{"formula": "Ir2 La3", "sg": "R-3", "case": "Ba incorporated on the La sublattice (14-fold site), site fraction 1/18", "xc": "PET-MAD-S 1.6 (machine-learned potential)", "ΔE_sub [eV]": 0.99}
{"formula": "ordered ZnSe0.375Te0.625", "sg": "P3m1", "case": "Sb incorporated on the Te sublattice (site 5 of 5), site fraction 1/15", "xc": "PET-OMat-S (machine-learned potential)", "ΔE_sub [eV]": 1.40}
{"formula": "As3 In5 S3", "sg": "Pm", "case": "Sn incorporated on the In sublattice (next to 4 As), site fraction 1/15", "xc": "SevenNet-0 (machine-learned potential)", "ΔE_sub [eV]": 0.45}
{"formula": "Cd1 Hg2 Se1 Te2", "sg": "I-4m2", "case": "Al incorporated on the Cd sublattice, site fraction 1/5", "xc": "DFT (r2SCAN)", "remark": "doubtful", "ΔE_sub [eV]": 0.22}
{"formula": "Ba1 Ga1 S4 Sb1", "sg": "P21/m", "case": "Ge incorporated on the Ga sublattice, site fraction 1/4", "xc": "N12", "remark": "doubtful: it includes the strain energy of another functional's geometry", "ΔE_sub [eV]": 1.82}
{"formula": "Ni1 V1", "sg": "P4/nmm", "case": "Ag incorporated on the Ni sublattice, site fraction 1/16", "xc": "hybrid DFT (HSE06)", "ΔE_sub [eV]": 1.70}
{"formula": "IrPtSn4", "sg": "P4/mmm", "case": "Cu substituting for Ir, 1 in 4", "xc": "PET-OMat-S (machine-learned potential)", "ΔE_sub [eV]": 1.13}
{"formula": "Co3 Si1", "sg": "P63/mmc", "case": "W incorporated on the Si sublattice, site fraction 1/6", "xc": "PET-OMat-S (machine-learned potential)", "ΔE_sub [eV]": 0.98}
{"formula": "Na2PtTe2", "sg": "Cmc21", "case": "I substituting for Te (5-fold site), 1 in 12", "xc": "DFT (PBEsol)", "ΔE_sub [eV]": 0.39}
{"formula": "2H-BaNiO3", "sg": "P63/mmc", "case": "Be incorporated on the O sublattice, site fraction 1/18", "xc": "r²SCAN+rVV10", "ΔE_sub [eV]": 1.07}
{"formula": "Cu3 N1", "sg": "Pm-3m", "case": "Na incorporated on the Cu sublattice, site fraction 1/24", "xc": "PET-OMat-S (machine-learned potential)", "ΔE_sub [eV]": -0.27}
{"formula": "Hf1 O3 Sr1", "sg": "R-3c", "case": "Nb incorporated on the Hf sublattice, site fraction 1/6", "xc": "MS-PBEl", "remark": "doubtful: it includes the strain energy of another functional's geometry", "ΔE_sub [eV]": 3.31}
{"formula": "ordered W0.5Mo0.5AlN2", "sg": "P3m1", "case": "C incorporated on the N sublattice (next to 4 Al), site fraction 1/16", "xc": "PET-OMat-S+D3(BJ) (machine-learned potential)", "ΔE_sub [eV]": 4.32}
{"formula": "ordered HfS0.8Se1.2", "sg": "P-1", "case": "Cl incorporated on the S sublattice (site 2 of 2), site fraction 1/8", "xc": "PET-OMat-S+D3(BJ) (machine-learned potential)", "ΔE_sub [eV]": -0.41}
{"formula": "LaRhC2", "sg": "P41", "case": "Ni substituting for Rh, 1 in 8", "xc": "PET-OMat-S (machine-learned potential)", "ΔE_sub [eV]": 0.15}
{"formula": "α-Ti3AlC2", "case": "Na incorporated on the Ti sublattice (3-fold site), site fraction 1/24", "xc": "r²SCAN+rVV10", "remark": "doubtful: it includes the strain energy of another functional's geometry", "ΔE_sub [eV]": 4.98}
{"formula": "Ba2 Se3", "sg": "I41md", "case": "Cl incorporated on the Se sublattice (5-fold site), site fraction 1/18", "xc": "DFT (r2SCAN)", "ΔE_sub [eV]": -1.39}
{"formula": "Ca1 Pb1 Se4 Sr2", "sg": "P2/m", "case": "Bi incorporated on the Pb sublattice, site fraction 1/4", "xc": "TM", "remark": "doubtful: it includes the strain energy of another functional's geometry", "ΔE_sub [eV]": 1.75}
{"formula": "TiCoNiGa", "sg": "F-43m", "case": "Hf substituting for Ti, 1 in 8", "xc": "DFT (r2SCAN)", "ΔE_sub [eV]": 0.25}
{"formula": "C15 NbCr2", "case": "Cd incorporated on the Cr sublattice, site fraction 1/16", "xc": "DFT (r2SCAN)", "ΔE_sub [eV]": 1.59}
{"formula": "Al1 In1 O3", "sg": "R3", "case": "Si incorporated on the Al sublattice (site 2 of 2), site fraction 1/8", "xc": "hybrid DFT (HSE06)", "remark": "doubtful: it includes the strain energy of another functional's geometry", "ΔE_sub [eV]": 2.64}
{"formula": "As1 K1 Se2", "sg": "Cc", "case": "I incorporated on the Se sublattice (site 2 of 4), site fraction 1/16", "xc": "PBEsol+D3(BJ)", "remark": "doubtful: it includes the strain energy of another functional's geometry", "ΔE_sub [eV]": -0.13}
{"formula": "Se1 Si1 Th1", "sg": "I4/mmm", "case": "Sb incorporated on the Si sublattice, site fraction 1/10", "xc": "DFT (r2SCAN)", "remark": "doubtful", "ΔE_sub [eV]": -0.64}
{"formula": "S5 Se3 Sn3 Zr1", "sg": "P3m1", "case": "Te incorporated on the S sublattice (site 3 of 5), site fraction 1/15", "xc": "HSE06+D3(BJ)", "ΔE_sub [eV]": 1.31}
{"formula": "B2 Ga2 In1 P5", "sg": "R3m", "case": "Te incorporated on the P sublattice (site 5 of 5), site fraction 1/15", "xc": "DFT (r2SCAN)", "ΔE_sub [eV]": 2.16}
{"formula": "La1 O6 Ru1 Sb1", "sg": "P312", "case": "Bi incorporated on the Ru sublattice, site fraction 1/6", "xc": "DFT (r2SCAN)", "ΔE_sub [eV]": 0.62}
{"formula": "C1 Ga2 Mo2", "sg": "P63/mmc", "case": "Sn incorporated on the Ga sublattice, site fraction 1/16", "xc": "PET-OMAD-S (machine-learned potential)", "ΔE_sub [eV]": 0.23}
{"formula": "In1 Pd3", "sg": "Pmmn", "case": "Hg incorporated on the In sublattice, site fraction 1/8", "xc": "PET-MAD-S 1.6 (machine-learned potential)", "ΔE_sub [eV]": 1.24}
{"formula": "macedonite (PbTiO3)", "case": "Se incorporated on the Ti sublattice, site fraction 1/8", "xc": "r²SCAN+rVV10", "ΔE_sub [eV]": 8.60}
{"formula": "Fe8Al", "sg": "I4/mmm", "case": "Pt substituting for Fe (next to 1 Al and 13 Fe), 1 in 24", "xc": "MACE-MPA-0 (machine-learned potential)", "ΔE_sub [eV]": -0.13}
{"formula": "Ga1 La3 O1", "sg": "R-3m", "case": "S incorporated on the O sublattice, site fraction 1/7", "xc": "DFT-LDA", "remark": "doubtful: it includes the strain energy of another functional's geometry", "ΔE_sub [eV]": 3.59}
{"formula": "As1 Cu1 Zr4", "sg": "P4/mcc", "case": "Li incorporated on the Cu sublattice, site fraction 1/4", "xc": "SevenNet-l3i5 (machine-learned potential)", "ΔE_sub [eV]": 0.77}